Computed values

Mo3S4Se2 (space group Cm), +3% biaxial strain in the (001) plane, other dimensions held / r²SCAN+D3(BJ) / electron effective mass 0.63 mₑ